Task: estimate the PBEsol result for cobalt grain-boundary diffusion along the CSL Σ5 (210)[001] symmetric tilt boundary in face-centred cubic iridium (remark: the same calculation in r2SCAN missed its lab check).
Answer: Co–V pair migration energy along [001] (Ir sites) 1.69 eV, Co–V pair migration energy along [12̄0] (Ir sites) 2.04 eV, energy barrier for Co interstitial or interstitialcy migration along [001] 1.96 eV and energy barrier for Co interstitial or interstitialcy migration along [12̄0] 2.68 eV